DFT results

r²SCAN+rVV10 run on atomic O adsorbed on fluorinated rutile TiO2(110), with 5.2 terminal F and 5.2 bridging F per nm², surface coverage 0.87 /nm² (remark: the surface is metastable, as it has a lower form) finished: minimum O-Ti distance between adsorbate O and surface Ti = 1.96 angstrom, d(O_ads–O_surf), shortest = 1.44 angstrom
rev-vdW-DF2 run on SiPh(OMe)3 adsorbed on TiN(111), with a full layer of O in the places of the next N, not dissociated, surface concentration 0.68E14 cm-2 (remark: an idealized termination; a bond of the surface opens) finished: minimum O-Ti distance between adsorbate O and surface Ti = 2.18 angstrom
optB88-vdW run on O3 on bare C54-phase TiSi2(001), coverage 0.64 per nm², reacted: split into 3 × O (on Si and Ti), 2 O-O bonds opened (remark: may include a relaxation of the slab itself; the thin slab distorts; the surface is metastable, as it has a lower form) finished: minimum O-Ti distance between adsorbate O and surface Ti = 1.87 angstrom